DFT results

With PET-OMat-S (machine-learned potential), we obtain for Ge₂Sn₂SeTe₃ (P4/mmm) a formation energy per atom of -0.2 eV/atom.

Calculations on NiCoRuSi₆ (I4mm) with RPBE (remark: doubtful: it includes the strain energy of another functional's geometry) yield a formation energy per atom of -0.3 eV/atom.